When V<sub>5</sub>K<sub>4</sub>O<sub>14</sub> [C2, No. 5] is calculated with r²SCAN, the formation enthalpy is -2.54 eV per atom.
We ran r²SCAN on Pt<sub>3</sub>BiSe<sub>5</sub> [P31m, No. 157] and found that its cell volume per atom is 22.1 Å³ per atom.
We ran r²SCAN on Al<sub>8</sub>Fe<sub>5</sub> [I-43m, No. 217] and found that its cell volume per atom is 13.0 Å³ per atom.
When Ca(OH)Cl [P63mc] is calculated with r²SCAN, the cell volume per atom is 15.9 Å³ per atom.